| compound | system | theory | result |
|---|---|---|---|
| monoclinic (P21/c) HfO2 with Ca on 3.12% of the cation sites and W on 3.12% of the cation sites | stress-free, one quasi-random Hf30CaWO64 cell | r²SCAN+rVV10 | ECN(Ca) 6.7; average bond length lav of Ca 2.279 Å; ECN(Hf) 6.7; average bond length lav of Hf 2.124 Å; ECN(W) 6.3; average bond length lav of W 1.973 Å |
| polar orthorhombic (Pca21) HfO2 with Ca on 6.25% of the cation sites and compensating vacancies on 3.12% of the O sites | clamped to the polar phase's (111) plane at +2% biaxial strain, in its own lowest orientation, one quasi-random Hf30Ca2O62 cell | r²SCAN+rVV10 | ECN(Ca) 5.9; average bond length lav of Ca 2.322 Å; ECN(Hf) 6.5; average bond length lav of Hf 2.132 Å; ECN(O) 3.3; average bond length lav of O 2.138 Å |
| layered hexagonal Al0.67Sc0.33N alloyed with Ca and Ti (4.17% and 4.17% of the cation sublattice, respectively), flat layers imposed | zero stress, one Al28Sc16Ti2Ca2N48 special quasirandom structure (SQS) | r²SCAN+rVV10 | ECN(Ca) 4.9; average bond length lav of Ca 2.260 Å; ECN(N) 4.5; average bond length lav of N 2.028 Å |